Simulation summary

When Sr3Al2Ge2 (Immm) is calculated with r2SCAN meta-GGA, the dν/dP of the highest-wavenumber mode is 9.3 cm-1/GPa, the −d ln ω$_{max}$/d ln V is 1.04, the lowest Grüneisen parameter among modes from 50 cm-1 upward is 0.5 and the K$_0$ is 44 GPa.

When MnPdGe (P-62m) is calculated with r2SCAN meta-GGA, the dν/dP of the highest-wavenumber mode is 3.5 cm-1/GPa, the −d ln ω$_{max}$/d ln V is 1.65 and the K$_0$ is 115 GPa.